DFT results

[ωB97M-V//ωB97X-D3(BJ)] the gas-phase dissociation AlMe2(CH2tBu)⁺ → AlMe2⁺ + CH2tBu (remark: not checked against measurements): D(0 K) = 1.31 eV
[ωB97M-V//ωB97X-D3(BJ)] B(AsH3)⁺ formation from gaseous BCl(AsH3)⁺ by neutral loss of Cl (remark: not checked against measurements): D(0 K) = 4.42 eV
[ωB97M-V//ωB97X-D3(BJ)] the gas-phase dissociation iPr-amd⁺ (rearranged) → CH3CHNC(CH3)NCH(CH3)2 + CH3⁺, parent molecule: the neutral radical of the N,N'-diisopropylacetamidinato ligand (remark: not checked against measurements): D(0 K) = 5.30 eV
[ωB97M-V//ωB97X-D3(BJ)] the gas-phase dissociation SiF2I2⁻ → SiFI2⁻ + F (remark: not checked against measurements): D(0 K) = 4.60 eV
[ωB97M-V//ωB97X-D3(BJ)] the gas-phase dissociation GeH(NH2)3⁺ → GeH(NH2)2⁺ + NH2 (remark: not checked against measurements): D(0 K) = 1.33 eV
[ωB97M-V//ωB97X-D3(BJ)] the gas-phase dissociation GeH2(GeH3)⁺ → GeH(GeH3) + H⁺ (remark: not checked against measurements): D(0 K) = 8.52 eV
[ωB97M-V//ωB97X-D3(BJ)] the gas-phase dissociation ZrCp2Cl⁺ → ZrCpCl⁺ + Cp (remark: not checked against measurements): D(0 K) = 4.66 eV
[ωB97M-V//ωB97X-D3(BJ)] gas-phase dissociation SnH(NMe2)⁻ → SnH + NMe2⁻ (remark: not checked against measurements): D(0 K) = 2.77 eV
[ωB97M-V//ωB97X-D3(BJ)] gas-phase dissociation GeCl4(NHMe2)⁺ (in loosely held pieces) → GeCl3(NHMe2) + Cl⁺ (remark: not checked against measurements): D(0 K) = 8.10 eV
[ωB97M-V//ωB97X-D3(BJ)] cleavage of free SnHI⁺ into SnI and H with the charge retained on the H fragment (remark: not checked against measurements): D(0 K) = 7.23 eV
[ωB97M-V//ωB97X-D3(BJ)] gas-phase dissociation Pd(allyl)F⁺ → PdF + allyl⁺ (remark: not checked against measurements; unsure, as CCSD(T) disagrees): D(0 K) = 1.74 eV
[ωB97M-V//ωB97X-D3(BJ)] dissociation of gaseous BBr2(SH)⁻ into BBr2⁻ and SH (remark: not checked against measurements): D(0 K) = 3.27 eV
[ωB97M-V//ωB97X-D3(BJ)] cleavage of free SiF3⁺ into SiF2 and F with the charge retained on the F fragment (remark: not checked against measurements): D(0 K) = 12.70 eV
[ωB97M-V//ωB97X-D3(BJ)] gas-phase dissociation TiCl4(NMe3)⁻ → TiCl4⁻ + NMe3 (remark: not checked against measurements; far from the other functionals): D(0 K) = 0.51 eV
[ωB97M-V//ωB97X-D3(BJ)] gas-phase dissociation Mo(NtBu)(NH2)⁻ → Mo(NtBu)⁻ + NH2 (remark: not checked against measurements): D(0 K) = 4.08 eV
[ωB97M-V//ωB97X-D3(BJ)] gas-phase dissociation GeCl3(OEt)⁺ → GeCl2(OEt) + Cl⁺ (remark: not checked against measurements; the ion is at best metastable): D(0 K) = 6.80 eV